1. LaW₂AsO₉ in C2/c: hybrid DFT (HSE06) calculated direct gap E_g^dir 5.12 eV, calculated band gap including spin-orbit coupling 5.06 eV
2. SrNiO2 in P212121: hybrid DFT (HSE06) calculated direct gap E_g^dir 3.91 eV, calculated band gap including spin-orbit coupling 3.80 eV